We ran r²SCAN on Ta$_{6}$Co$_{7}$ μ phase(10$\bar{1}$1) (12.3 Å film) and found that its work function is 4.26 eV.
We ran AM05 on the (010) surface of Ge3C [Imm2] (11.8 Å film) and found that its work function is 4.56 eV.
When the (100) surface of CuAuSn [I4/mmm] (6.1 Å film) is calculated with r2SCAN+SOC (remark: doubtful: the k-mesh, or the interpolation on it, may be too coarse), the work function is 4.58 eV.
When rhombohedral MgScS$_{2}$(10$\bar{1}$0) [R$\bar{3}$m, No. 166] (10.4 Å film) is calculated with HSE, the work function is 3.95 eV.
We ran HSE on tetragonal ZrNb$_{4}$Mn$_{5}$(101) [P4/mmm, No. 123] (6.0 Å film) and found that its work function is 3.67 eV.
We ran r2SCAN+SOC on rhombohedral Sc$_{4}$Ru$_{3}$Ga(10$\bar{1}$0) [R$\bar{3}$m, No. 166] (3.9 Å film) and found that its work function is 3.09 eV.
When orthorhombic In$_{5}$AlAs$_{3}$Sb$_{3}$(010) [Amm2, No. 38] (8.6 Å film) is calculated with HSE, the work function is 4.36 eV.
When cubic IrRhZnSi(110) [F$\bar{4}$3m, No. 216] (6.3 Å film) is calculated with r²SCAN, the work function is 5.01 eV.
When hexagonal Hf$_{3}$Zr$_{3}$GaSb$_{2}$(10$\bar{1}$0) [P$\bar{6}$2m, No. 189] (13.0 Å film) is calculated with GGA-PBEsol, the work function is 3.77 eV.
When the (001) surface of CaPd2Sn [Pmmn] (10.6 Å film) is calculated with r²SCAN, the work function is 2.88 eV.
We ran vdW-DF2 on the (001) surface of ReTe2 [Pa-3] (6.5 Å film) and found that its work function is 4.13 eV.
When a film, in (010) orientation, of Hf$_{2}$TiIrO$_{8}$ (about 10 Å thick ({110} on the underlying tetragonal axes), with Se for the outermost O) is calculated with HSE, the work function is 5.88 eV.
We ran r²SCAN on a (11-20) film of Ti2O3 (about 8 Å thick, with Se for the outermost O) and found that its work function is 4.71 eV.
When the (010) surface of CaPdCd [Pnma] (8.6 Å film) is calculated with GGA-PBEsol, the work function is 3.50 eV.
When hexagonal Mg$_{3}$La$_{3}$AuIn$_{2}$(10$\bar{1}$0) [P$\bar{6}$2m, No. 189] (19.9 Å film) is calculated with BLYP, the work function is 2.09 eV.
When monoclinic Nb$_{2}$Mo$_{2}$CN$_{3}$(110) [P2/m, No. 10] (12.7 Å film) is calculated with r2SCAN+rVV10, the work function is 3.84 eV.
When the (110) surface of MnCo2Al3 [P4/mmm] (8.0 Å film) is calculated with r²SCAN (remark: doubtful), the work function is 4.79 eV.
We ran mBEEF on tetragonal BaZn$_{2}$AsSb(100) [P4/nmm, No. 129] (4.8 Å film) and found that its work function is 4.00 eV.
When orthorhombic TaCuGe(001) [Pnma, No. 62] (14.7 Å film) is calculated with r²SCAN, the work function is 4.26 eV.
When the (11-20) surface of Ti4InC2P [P-6m2] (6.2 Å film) is calculated with GGA-PBEsol, the work function is 3.74 eV.
We ran GGA-PBEsol on a film, in (010) orientation, of V$_{3}$W$_{3}$Cr$_{2}$ (about 8 Å thick ({110} on the underlying tetragonal axes), with Mo for the outermost V) and found that its work function is 4.86 eV.
When the (001) surface of Ta2WGe3Si3 [C2] (6.6 Å film) is calculated with optB88-vdW, the work function is 4.44 eV.
When orthorhombic TiTaB$_{3}$(001) [Cmcm, No. 63] (6.1 Å film) is calculated with GGA-PBEsol, the work function is 4.27 eV.
When rhombohedral CoNi$_{2}$Cu$_{5}$(11$\bar{2}$0) [R3m, No. 160] (3.7 Å film) is calculated with GGA-PBEsol, the work function is 4.54 eV.